crystal; case; theory; remark; result
HCl_ads → Cl_ads + H_ads on RuAl(100), Al-terminated; -; optB88-vdW//rev-vdW-DF2; "the same calculation in rev-vdW-DF2 missed its lab check; no saddle was found on the path"; "barrier along the proposed path, relative to the adsorbed reactant 0.14 eV; apparent barrier along the proposed path, referenced to the gas-phase reactant -0.18 eV"
SiClI(ads) → SiCl(ads) + I(ads) on Si-terminated NiSi₂(111); -; RPBE//rev-vdW-DF2; "no saddle, as the path falls straight to the products; the top lies below the separated reactants or products"; barrier along the proposed path, relative to the adsorbed reactant -0.04 eV
elementary step Co(CH₂CHCH)(CO)₃* → Co(CO)₃* + CH₂CHCH* on CoSi(100) with mixed Co/Si termination; -; RPBE//rev-vdW-DF2; "no saddle, as the path falls straight to the products; the top lies below the separated reactants or products"; barrier along the proposed path, relative to the adsorbed reactant -0.29 eV
Al(CH₃)₂* → Al(CH₃)* + CH₃* on Rh(111); -; r2SCAN+rVV10//rev-vdW-DF2; "the same calculation in rev-vdW-DF2 missed its lab check; no saddle was found on the path; the slab's lower magnetic state isn't used"; barrier along the proposed path, relative to the adsorbed reactant 0.01 eV
P2* dissociation to 2 P* on Mo(321); -; RPBE//rev-vdW-DF2; no saddle, as the path falls straight to the products; barrier along the proposed path, relative to the adsorbed reactant 0.14 eV
MoCl₃(ads) → MoCl₂(ads) + Cl(ads) on Si-terminated Mo₃Si(110); -; optB88-vdW//rev-vdW-DF2; "the same calculation in rev-vdW-DF2 missed its lab check; no saddle was found on the path"; barrier along the proposed path, relative to the adsorbed reactant 0.20 eV
reaction Mo((CH3)3CN)(N(CH3)2)* → Mo((CH3)3CN)* + N(CH3)2* on Si-terminated hexagonal MoSi2(10-11); -; RPBE//rev-vdW-DF2; "the surface itself rearranges; no saddle, and the path may rise further; the top lies below the separated reactants or products"; barrier along the proposed path, relative to the adsorbed reactant -0.21 eV
reaction Ta(N(CH3)2)4N* → Ta(N(CH3)2)3N* + N(CH3)2* on N-terminated ε-TaN(10-11); -; RPBE//rev-vdW-DF2; "no saddle, as the path falls straight to the products; the top lies below the separated reactants or products"; barrier along the proposed path, relative to the adsorbed reactant -0.25 eV
SiClI₂(ads) → SiI₂(ads) + Cl(ads) on C54-TiSi₂(131) (Si/Ti termination, a < b < c); -; optB88-vdW//rev-vdW-DF2; "the same calculation in rev-vdW-DF2 missed its lab check; no saddle, and the path may rise further"; barrier along the proposed path, relative to the adsorbed reactant 0.06 eV
fragmentation of adsorbed Al(C₂H₅)₂Cl into Al(C₂H₅)Cl and C₂H₅ adspecies on Al-terminated Al₃Ta(110); -; rev-vdW-DF2; "this method missed its lab check; no saddle was found on the path; the top lies below the separated reactants or products"; "barrier along the proposed path, relative to the adsorbed reactant 0.03 eV; apparent barrier along the proposed path, referenced to the gas-phase reactant -1.67 eV"
the reaction O2* → 2 O* on Ru(0001) precovered with 2.0 tmm per nm²; 1.02 nm² cell, tmm: trimethylenemethane; r2SCAN+rVV10//rev-vdW-DF2; "the same calculation in rev-vdW-DF2 missed its lab check on clean surfaces' barriers; an adsorbed state may be short-lived; it may split as it lands; no saddle, as the path falls straight to the products; the top lies below the separated reactants or products"; barrier along the proposed path, relative to the adsorbed reactant -0.08 eV
the reaction CHCCHCHC* → CCHCHC* + CH* on Ir(111); -; r2SCAN+rVV10//rev-vdW-DF2; "the same calculation in rev-vdW-DF2 missed its lab check; no saddle, as the path falls straight to the products"; barrier along the proposed path, relative to the adsorbed reactant 0.95 eV
the reaction SiH2CH2CHCH2* → CH2CHCH2* + SiH2* on Si-terminated MnP-type RhSi(011) (axes b < a < c); -; RPBE//rev-vdW-DF2; no saddle, as the path falls straight to the products; barrier along the proposed path, relative to the adsorbed reactant 0.15 eV
detachment of the N,N'-dimethylacetamidinate ligand from Al(Me-amd)Cl* to form AlCl* + Me-amd* on NiAl(110) with a mixed Al–Ni top layer; Me-amd: N,N'-dimethylacetamidinate; rev-vdW-DF2; "this method missed its lab check; no saddle was found on the path; the top lies below the separated reactants or products"; barrier along the proposed path, relative to the adsorbed reactant 0.51 eV
SiH₂I* dissociation to SiH₂* + I* over the Ru/Si-terminated CsCl-type RuSi(110) slab; -; rev-vdW-DF2; "this method missed its lab check; no saddle was found on the path"; barrier along the proposed path, relative to the adsorbed reactant 0.05 eV
decomposition of surface-bound O₃ to surface-bound O₂ and oxygen adatom on Ni(111); -; RPBE//rev-vdW-DF2; "a stray imaginary mode, so a lower structure may lie near; it probably has a faster way to split; no saddle, as the path falls straight to the products"; barrier along the proposed path, relative to the adsorbed reactant 0.25 eV
reaction Al(CH3CH(CH2)CH3)2* → Al(CH3CH(CH2)CH3)* + CH3CH(CH2)CH3* on Al-terminated Al3Ti(110); -; RPBE//rev-vdW-DF2; no saddle was found on the path; barrier along the proposed path, relative to the adsorbed reactant 0.22 eV
the reaction Al(CH3)2Cl2* → Al(CH3)Cl2* + CH3* on Al/Co-terminated CoAl(110); -; r2SCAN+rVV10//rev-vdW-DF2; "the same calculation in rev-vdW-DF2 missed its lab check; a bond is so stretched that an adsorbate may be little more than its pieces; a pose with a barely broken bond is lower; the barrier may be too low, as DFT didn't follow the whole path; no saddle, as the path falls straight to the products; the slab's lower magnetic state isn't used"; barrier along the proposed path, relative to the adsorbed reactant 0.08 eV
formation of Ti(CH₃)Cl₂* and CH₃C(CH₂)CH₃* from Ti(CH₃C(CH₂)CH₃)(CH₃)Cl₂* on the Al-terminated (110) facet of γ-phase TiAl; -; rev-vdW-DF2; "this method missed its lab check; no saddle, as the path falls straight to the products"; barrier along the proposed path, relative to the adsorbed reactant 0.19 eV
reaction Al(Me-amd)(CH3)2* → Al(Me-amd)(CH3)* + CH3* on Al-terminated θ-CuAl2(001); Me-amd: N,N'-dimethylacetamidinate; r2SCAN+rVV10//rev-vdW-DF2; "the same calculation in rev-vdW-DF2 missed its lab check; no saddle, as the path falls straight to the products"; "barrier along the proposed path, relative to the adsorbed reactant 0.21 eV; apparent barrier along the proposed path, referenced to the gas-phase reactant -1.78 eV"
elementary step Pt(CH₃)₃* → Pt(CH₃)₂* + CH₃* on Si-terminated PtSi(011) (b < a < c setting); -; RPBE//rev-vdW-DF2; "no saddle was found on the path; the top lies below the separated reactants or products"; barrier along the proposed path, relative to the adsorbed reactant -0.01 eV
the reaction Al(CH3CH(CH2)CH3)F2* → AlF2* + CH3CH(CH2)CH3* on Al/Ir-terminated IrAl(110); -; RPBE//rev-vdW-DF2; "an earlier saddle may be higher; no saddle was found on the path"; "barrier along the proposed path, relative to the adsorbed reactant 0.54 eV; apparent barrier along the proposed path, referenced to the gas-phase reactant -0.64 eV"
reaction Ir(cyclo[C(CHCH3)CHCHCHCH])(cod)* → Ir(cod)* + cyclo[C(CHCH3)CHCHCHCH]* on Si-terminated IrSi(011) (axes b < a < c); cod: 1,5-cyclooctadiene; optB88-vdW//rev-vdW-DF2; "the same calculation in rev-vdW-DF2 missed its lab check; no saddle was found on the path"; barrier along the proposed path, relative to the adsorbed reactant 0.24 eV
the reaction SiCl2I2* → SiClI2* + Cl* on Si-terminated TiSi(210) (axes b < c < a); -; RPBE//rev-vdW-DF2; "an adsorbate has partly split; it probably has a faster way to split; no saddle was found on the path"; barrier along the proposed path, relative to the adsorbed reactant 0.14 eV